DFT results

With WC, we obtain for AlLaAg2 (R-3m) a formation energy of -0.3 eV/atom.

Calculations on InAl<sub>2</sub>NSb<sub>2</sub> (Imm2, No. 44) with PBEsol yield a formation energy of -0.2 eV/atom.

Calculations on Cs<sub>2</sub>TaOBr<sub>5</sub> (I4mm, No. 107) with r2SCAN yield a formation energy of -1.9 eV/atom.

Calculations on Pt2CuAl (P4mm) with r2SCAN yield a formation energy of -0.5 eV/atom.

Calculations on wurtzite AlN (P63mc) (-3.6% biaxial strain in the (10-10) plane) with PET-OMat-S+D3(BJ) (machine-learned potential) yield an energy relative to the unstrained cell of 34.59 meV/atom and a mean in-plane stress, positive in tension of -15.00 GPa.

With MACE-MPA-0 (machine-learned potential), we obtain for Al<sub>3</sub>B<sub>2</sub>P<sub>3</sub>As<sub>2</sub> (R3m, No. 160) (+1.5% isotropic strain within the (0001) plane) a volume of 18 Å³/atom.

With r2SCAN, we obtain for MnAgZnIn (P4mm, No. 99) (remark: without LO-TO splitting) a highest zone-center phonon of 194 cm-1.

With LDA, we obtain for ordered AgSi<sub>0.5</sub>Sn<sub>0.5</sub> (P4/mmm, No. 123) (with the lattice vectors of Ag<sub>2</sub>GaSn) (remark: doubtful) a mean Fermi velocity of 10.23 10⁵ m/s.

Calculations on Bi2Sb2SeSTe4 (P2/m, No. 10) with SCAN+rVV10 yield an energy of mixing from BiSbSeTe2 and BiSbSTe2 in the P2/m structure of 3.289 meV/atom.

Calculations on Hg3MgSeTe3 (Pmm2) with HSE06 yield a formation energy of -0.5 eV/atom.

With HISS, we obtain for Mn3Si (Fm-3m) (remark: doubtful; without LO-TO splitting) a highest zone-center phonon of 247 cm-1.

Calculations on Bi2Te3-type indium(III) telluride with LDA yield a lowest optical phonon at the zone centre (negative if imaginary) of 36.18 cm⁻¹.